## Ba2Ni4Zn3Ga (P-4m2), on the lattice of Ba2Au4Zn3Ga
mBEEF results
near-Fermi-level density of states (DOS, window half-width ≈ 0.2 eV): 0.558 states/eV per atom

## Ni5CdP (P4/mmm), on the lattice of Ni5InP
HSE12s+SOC results
near-Fermi-level density of states (DOS, window half-width ≈ 0.2 eV): 0.362 states/eV per atom

## CuNi2Ru3 (P4mm)
r2SCAN results
near-Fermi-level density of states (DOS, window half-width ≈ 0.2 eV): 1.150 states/eV per atom

## ordered Sc2S0.5Se2.5 (C2/m), under uniaxial strain of +0.8% in the [100] direction
N12 results
near-Fermi-level density of states (DOS, window half-width ≈ 0.2 eV): 0.137 states/eV per atom

## K2TaCl6 (Fm-3m), -1% biaxial strain in the (110) plane
LDA results
near-Fermi-level density of states (DOS, window half-width ≈ 0.2 eV): 0.907 states/eV per atom

## SnAgPd (P4/nmm), at the lattice parameters of PdNiSn
r2SCAN results
near-Fermi-level density of states (DOS, window half-width ≈ 0.2 eV): 0.371 states/eV per atom

## K2LiF6 (P-62m)
PBEsol results
near-Fermi-level density of states (DOS, window half-width ≈ 0.2 eV): 1.784 states/eV per atom

## Cr2B (I4/mcm), at 4.5 GPa
r2SCAN results
near-Fermi-level density of states (DOS, window half-width ≈ 0.2 eV): 0.735 states/eV per atom

## PdMoTiTa (P4mm), +4.5% shear deformation between [100] and [001]
PBEsol results
near-Fermi-level density of states (DOS, window half-width ≈ 0.2 eV): 0.780 states/eV per atom
mean Fermi speed: 3.435 10⁵ m/s
strain energy per atom: 6.131 meV per atom
shear stress: 2.792 GPa

## silver indium selenide (R-3m), under uniaxial strain of +1% in the [11-20] direction
r2SCAN results
remark: doubtful: the cell may not be fully relaxed
near-Fermi-level density of states (DOS, window half-width ≈ 0.2 eV): 0.218 states/eV per atom

## Nb6W (I4/mmm)
TM results
remark: doubtful
near-Fermi-level density of states (DOS, window half-width ≈ 0.2 eV): 1.312 states/eV per atom

## PdAuIn2 (P-3m1)
HSE12s results
near-Fermi-level density of states (DOS, window half-width ≈ 0.2 eV): 0.365 states/eV per atom
mean Fermi speed: 10.75 10⁵ m/s

## Pt3Cu3Rh2 (C222)
HSE06 results
near-Fermi-level density of states (DOS, window half-width ≈ 0.2 eV): 0.681 states/eV per atom

## CuZr2AsP (P3m1)
r2SCAN+SOC results
near-Fermi-level density of states (DOS, window half-width ≈ 0.2 eV): 0.451 states/eV per atom

## Au2CoMgB (P4/mmm), at the lattice parameters of MgCoCu2B
HSE06 results
near-Fermi-level density of states (DOS, window half-width ≈ 0.2 eV): 0.197 states/eV per atom
near-EF spin polarization: 1.85 %
largest local spin magnetic moment μ_spin: 1.558 Bohr magnetons

## D019 InTi3 (P63/mmc), under uniaxial strain of +1% in the [1-100] direction
r2SCAN results
near-Fermi-level density of states (DOS, window half-width ≈ 0.2 eV): 0.865 states/eV per atom
strain energy per atom: 0.534 meV per atom
applied uniaxial stress (σ > 0 for tension): 1.228 GPa